Calculated properties

When an O vacancy with added 2 H near the interface of amorphous Al2O3 on ZnO(11-20) (0.5 Å into the ZnO from interface 1) is calculated with HISS (remark: one site in one model; a metastable level in HSE06; the passivant doesn't stay bonded at the defect; the same calculation in HSE06 missed its lab check), the +3/+2 trap level above the ZnO valence band edge is 1.11 eV.